Simulation summary

r²SCAN predicts that a neutral Al-on-Hf antisite in Hf2PdAl3 (space group P63/mmc) (36-atom cell, from the pure elements) has an energy of formation of 0.9 eV.
r2SCAN+D3(BJ) predicts that In3Ga3SeTe5 (space group Cm) has a lattice parameter a of 18.00 Å, a b of 4.144 Å and a lattice constant c of 10.62 Å.
PET-OMAD-S (machine-learned potential) predicts that a neutral missing lanthanum atom in Ru₂La₃ (space group R3̄c) (30-atom cell, La-rich) has an energy of formation of 2.0 eV.
PET-OMat-S (machine-learned potential) gives a (100)-oriented surface of 3C-IrSrO₃ (11.2 Å film) (remark: doubtful: the cells may differ in a second way, such as a distortion that only some of them made, so their differences needn't come from the stated change) a surface formation energy of 0.9 J/m2.
optB88-vdW gives a (100)-oriented surface of GaAg₃Sr (space group I4mm) (9.4 Å film) a computed band gap of 0.0 eV.
LDA predicts that a (100)-oriented surface of GaIrSc (space group Pnma) (9.5 Å film) has a N(E) within ~0.2 eV of EF of 0.654 states/eV per atom.
PET-MAD-S 1.6 (machine-learned potential) gives KAcCl4 (space group Fd-3m) a V/N of 31 Å³ per atom.
HISS gives GeO₂ (germanium(IV) oxide) (space group C2/m) a computed band gap of 5.5 eV. In the lab, GeO2 (rutile, P42/mnm) shows an optical gap of 5.35 eV (direct-allowed transition).